clean GaN(10-10) surface, ordered monolayer of the sulfonic acid C12H26O3S (R-SO3H → RSO3* + H*, R = dodecyl, H* on a surface anion), molecules packed at 2.43 per nm², 2 to a cell; rev-vdW-DF2 (remark: not checked against measurements); reaction energy per molecule (from the uncoated surface and the gas, negative if favourable) -4.61 eV; reaction energy per area (from the uncoated surface and the gas, negative if favourable) -11.2 eV/nm²
clean rutile GeO2 (110) surface, ordered monolayer of the sulfonic acid C6H6O3S (R-SO3H → RSO3* + H*, R = phenyl, H* on a surface anion), molecules packed at 4.2 per nm², 3 to a cell; rev-vdW-DF2 (remark: not checked against measurements; sensitive to the slab's thickness; not every molecule is bonded to the surface; protons moved, so the layer isn't quite the equation's product); reaction energy per molecule (from the uncoated surface and the gas, negative if favourable) -1.96 eV; reaction energy per area (from the uncoated surface and the gas, negative if favourable) -8.2 eV/nm²
unmodified silver (111), ordered monolayer of the thiol C12H23F3S (R-SH → RS* + ½ H2, R = 12,12,12-trifluorododecyl), molecules packed at 4.63 per nm², 1 to a cell; rev-vdW-DF2 (remark: not checked against measurements; without the metal adatoms that real thiolates bind); reaction energy per molecule (from the uncoated surface and the gas, negative if favourable) -1.69 eV; reaction energy per area (from the uncoated surface and the gas, negative if favourable) -7.8 eV/nm²
(0001)-oriented alpha-quartz SiO2 substrate with 9.7 geminal surface hydroxyls per nm², ordered monolayer of the aminosilane C10H16F9NSi (O-H* + R-SiMe2(NMe2) → O-SiMe2R* + HNMe2, R = 1H,1H,2H,2H-perfluorohexyl), molecules packed at 3.25 per nm², 2 to a cell; BEEF-vdW on rev-vdW-DF2 geometries (remark: not checked against measurements); reaction energy per molecule (from the uncoated surface and the gas, negative if favourable) -0.05 eV
bare Rh(111), ordered monolayer of the phosphonic acid C8H19O3P (R-PO(OH)2 → RPO3* + H2, R = octyl), 4.02 molecules per nm², 1 per cell; BEEF-vdW on rev-vdW-DF2 geometries (remark: not checked against measurements); reaction energy per molecule (from the uncoated surface and the gas, negative if favourable) -0.83 eV; work function of the uncoated surface 5.36 eV
bare tetragonal SrTiO3(001), SrO-ended, ordered monolayer of the amine C6H7N (R-NH2 → RNH2*, R = phenyl), molecules packed at 3.3 per nm², 1 to a cell; optB88-vdW on rev-vdW-DF2 geometries (remark: not checked against measurements); reaction energy per molecule (from the uncoated surface and the gas, negative if favourable) -1.27 eV
bare Al(111), ordered monolayer of the phosphonic acid C4H11O3P (R-PO(OH)2 → RPO3* + H2, R = butyl), 4.84 molecules per nm², 1 per cell; rev-vdW-DF2 (remark: not checked against measurements; a thicker slab binds a little more weakly; the molecules pull a cation off the surface, and may etch it); reaction energy per molecule (from the uncoated surface and the gas, negative if favourable) -4.15 eV; reaction energy per area (from the uncoated surface and the gas, negative if favourable) -20.1 eV/nm²
bare AlN(10-10), ordered monolayer of the alcohol C18H38O (R-OH → RO* + H*, R = octadecyl, H* on a surface anion), 2.59 molecules per nm², 2 per cell; r2SCAN+rVV10 on rev-vdW-DF2 geometries (remark: not checked against measurements); reaction energy per molecule (from the uncoated surface and the gas, negative if favourable) -4.76 eV
bare Ta(110), ordered monolayer of the amine C10H6F17N (R-NH2 → RNH2*, R = 1H,1H,2H,2H-perfluorodecyl), 3.26 molecules per nm², 1 per cell; rev-vdW-DF2 (remark: not checked against measurements); reaction energy per molecule (from the uncoated surface and the gas, negative if favourable) -1.69 eV; reaction energy per area (from the uncoated surface and the gas, negative if favourable) -5.5 eV/nm²; work function of the uncoated surface 4.95 eV
bare NiAl(110), ordered monolayer of the phosphonic acid C18H39O3P (R-PO(OH)2 → RPO3H* + ½ H2, R = octadecyl), 3.46 molecules per nm², 2 per cell; BEEF-vdW on rev-vdW-DF2 geometries (remark: not checked against measurements); reaction energy per molecule (from the uncoated surface and the gas, negative if favourable) -2.97 eV; work function of the uncoated surface 4.90 eV
bare rutile TiO2(110), ordered monolayer of the thiol C11H24OS (R-SH → RS* + H*, R = 11-hydroxyundecyl, H* on a surface anion), 2.61 molecules per nm², 1 per cell; rev-vdW-DF2 (remark: not checked against measurements; sensitive to the slab's thickness); reaction energy per molecule (from the uncoated surface and the gas, negative if favourable) -1.75 eV; reaction energy per area (from the uncoated surface and the gas, negative if favourable) -4.6 eV/nm²
uncovered β-Ga2O3 (010) surface, ordered monolayer of the phosphonic acid C12H27O3P (R-PO(OH)2 → RPO3H* + H*, R = dodecyl, H* on a surface anion), molecules packed at 4.37 per nm², 3 to a cell; rev-vdW-DF2 (remark: not checked against measurements; the uncoated surface has a lower, rebuilt form; protons moved, so the layer isn't quite the equation's product); reaction energy per molecule (from the uncoated surface and the gas, negative if favourable) -4.11 eV; reaction energy per area (from the uncoated surface and the gas, negative if favourable) -17.9 eV/nm²
clean rutile SnO2 (110) surface, ordered monolayer of the carboxylic acid C13H26O2 (R-COOH → RCOO* + H*, R = dodecyl, H* on a surface anion), molecules packed at 3.11 per nm², 2 to a cell; BEEF-vdW on rev-vdW-DF2 geometries (remark: not checked against measurements; sensitive to the slab's thickness); reaction energy per molecule (from the uncoated surface and the gas, negative if favourable) -2.72 eV
adsorbate-free wurtzite-structure ZnO(10-10), ordered monolayer of the phosphonic acid C11H26NO3P (R-PO(OH)2 → RPO3H* + H*, R = 11-aminoundecyl, H* on a surface anion), molecules packed at 2.98 per nm², 1 to a cell; r2SCAN+rVV10 on rev-vdW-DF2 geometries (remark: not checked against measurements); reaction energy per molecule (from the uncoated surface and the gas, negative if favourable) -4.34 eV
clean MgO(100) surface, ordered monolayer of the phosphonic acid C4H11O3P (R-PO(OH)2 → RPO3H* + H*, R = butyl, H* on a surface anion), molecules packed at 3.25 per nm², 2 to a cell; BEEF-vdW on rev-vdW-DF2 geometries (remark: not checked against measurements); reaction energy per molecule (from the uncoated surface and the gas, negative if favourable) -2.20 eV
clean TiN(100) surface, ordered monolayer of the alcohol C4H10O (R-OH → RO* + ½ H2, R = butyl), molecules packed at 3.74 per nm², 1 to a cell; optB88-vdW on rev-vdW-DF2 geometries (remark: not checked against measurements); reaction energy per molecule (from the uncoated surface and the gas, negative if favourable) -1.84 eV